First-principles data

At the r2SCAN+rVV10 level, Ag4Ba2GeSb3 [P-4m2] shows a mass per unit volume of 7.36 g/cc.
At the DFT (r2SCAN) level, BaGa3Al4 [P4/mmm] shows a number of 3p electrons per aluminum atom in filled states of 2.0 and a barycentre of the filled part of the Al 3p band referenced to the Fermi energy of -3.98 eV.
According to DFT (r2SCAN), Ag3Al2Zn7 [P2/m] has a number of 4d electrons per silver atom in filled states of 9.8, a barycentre of the filled part of the Ag 4d band referenced to the Fermi energy of -5.48 eV, a number of 3d electrons per zinc atom in filled states of 10, a barycentre of the filled part of the Zn 3d band referenced to the Fermi energy of -7.97 eV, a number of 3p electrons per aluminum atom in filled states of 2.9 and a barycentre of the filled part of the Al 3p band referenced to the Fermi energy of -3.71 eV.
At the DFT (r2SCAN) level, As3GaPt4Sr2 [P-4m2] shows an ωp of 4.19 eV, a root-mean-square Fermi velocity of 4.80 ×10⁵ m/s, a ρ0 × λ of 14.6 ×10⁻¹⁶ Ω m², a lowest free-carrier plasma energy of 2.54 eV, a maximum Drude plasma frequency of 4.80 eV and a ρλ product along the best axis of 11.3 ×10⁻¹⁶ Ω m².
At the r2SCAN+rVV10 level, BiPt2Sr2 [C2/c] shows an ωp of 2.55 eV, a root-mean-square Fermi velocity of 3.62 ×10⁵ m/s, a ρ0 × λ of 29.2 ×10⁻¹⁶ Ω m², a lowest free-carrier plasma energy of 2.04 eV, a maximum Drude plasma frequency of 3.32 eV and a ρλ product along the best axis of 19.0 ×10⁻¹⁶ Ω m².
At the DFT (r2SCAN) level, AlAu2Ga2 [P63/mmc] shows a mean imaginary dielectric constant ε₂ due to interband transitions at wavelengths of 800 to 2500 nm of 25.
According to DFT (r2SCAN), Pd12Cu3In [P4/mmm] (remark: metallic, and in good metals electrons carry most of the heat) has a B/G of 3.81, a P-wave velocity VP of 4.57 km s⁻¹, a speed of sound (transverse waves) of 2.02 km s⁻¹, a mean sound velocity vm of 2.27 km s⁻¹, a T_Debye of 277 K and a minimum lattice contribution to the thermal conductivity of 0.80 W/m-K.
At the r2SCAN+U level, CrNbO4 [Pbcn] shows a number of 3d electrons per chromium atom in filled states of 4.0, a centre of gravity of the occupied Cr 3d states with respect to the top of the valence band of -2.46 eV, a number of 4d electrons per niobium atom in filled states of 2.5, a centre of gravity of the occupied Nb 4d states with respect to the top of the valence band of -5.02 eV, a number of 2p electrons per oxygen atom in filled states of 4.9 and a centre of gravity of the occupied O 2p states with respect to the top of the valence band of -3.71 eV.
At the DFT (r2SCAN) level, C2GdO6Tl [C2/c] shows a distance between the nearest carbon and oxygen atoms of 1.26 angstrom, a distance between the nearest gadolinium and oxygen atoms of 2.32 angstrom and a distance between the nearest thallium and oxygen atoms of 2.85 angstrom.
At the DFT (r2SCAN) level, B3CaN6Sr4 [Im-3m] shows a perceptual lightness L* of 35, a CIELAB a* (+ red, − green) of -7, a CIELAB yellow-blue coordinate b* of -6 and a CIELAB chroma C* of 10.
At the r2SCAN+rVV10 level, NiPaRbSe3 [Cmcm] shows an electric field gradient (EFG) Vzz at rubidium nuclei of -2.51 ×10²¹ V/m², a rubidium electric field gradient (EFG) asymmetry parameter of 0.68, a Rb quadrupolar coupling magnitude of 8.12 MHz, a highest NQR transition frequency for Rb of 4.36 MHz, an electric field gradient (EFG) Vzz at nickel nuclei of 2.69 ×10²¹ V/m² and a nickel electric field gradient (EFG) asymmetry parameter of 0.15.
According to DFT (r2SCAN), Ag3Mg4Zn2 [C2/m] has an electric field gradient (EFG) Vzz at zinc nuclei of -0.72 ×10²¹ V/m², a zinc electric field gradient (EFG) asymmetry parameter of 0.17, a Zn quadrupolar coupling magnitude of 2.14 MHz and a highest NQR transition frequency for Zn of 0.638 MHz.
At the DFT (r2SCAN) level, CaNH [Pnma] shows a formation energy of -0.93 eV atom⁻¹.
At the DFT (r2SCAN) level, BaIr2Si2 [Fddd] shows a calculated band gap with SOC of 0.00 eV.
According to r2SCAN+SOC, Ag5F2S4V [Amm2] has a SOC-induced valence-band spin splitting of 11 meV and a conduction band spin-splitting energy of 0.00 meV.
At the DFT (r2SCAN) level, As4Fe4Hf2Zr [Pm] shows an electronic density of states N(EF) with SO coupling of 0.27 per eV per atom.